{"formula": "free-standing (011) slab of polar orthorhombic (Pca21) HfO₂ with 3 cation layers", "case": "polar axis c, bare, faces named by its polarization as cut", "xc": "one-shot HSE06 on r2SCAN+rVV10 orbitals and geometries", "remark": "not checked against measurements; the film left that phase as it relaxed, and what it became depends on the search; the k-mesh can miss a band edge", "ionization potential (IP) on the positive-polarization side [eV]": 6.95, "IP on the negative side of the polarization [eV]": 8.43, "electron affinity (EA) on the face with positive polarisation charge [eV]": 1.51, "χ (P⁻ surface) [eV]": 2.99, "calculated E_gap (counting any surface states) [eV]": 5.4}
{"formula": "free-standing (101) slab of polar orthorhombic (Pca21) ZrO₂ with 4 cation layers", "case": "polar axis c, 1×2 cell, with 1 × (O²⁻ added on the positive face and O²⁻ taken off on the negative face) per 74 Å² cell", "xc": "HSE06 on r2SCAN+rVV10 geometries", "remark": "this method missed its lab check; it may have no barrier to the lower form; only metastable; the k-mesh can miss a band edge", "E_vac − E_VBM(bulk) at the positive polar surface [eV]": 7.54, "bulk-referenced IP on the negative side of the polarization [eV]": 7.60}
{"formula": "a free-standing (-101) film of 4 cation layers cut from monoclinic (P21/c) Hf0.5Zr0.5O2", "case": "Hf and Zr in alternate planes, bare", "xc": "one-shot HSE06 on r2SCAN+rVV10 orbitals and geometries", "remark": "not checked against measurements; the film left that phase as it relaxed, and what it became depends on the search; the k-mesh can miss a band edge", "ionization energy averaged over both surfaces [eV]": 7.38, "EA (average of both surfaces) [eV]": 1.74, "calculated E_gap (counting any surface states) [eV]": 5.6}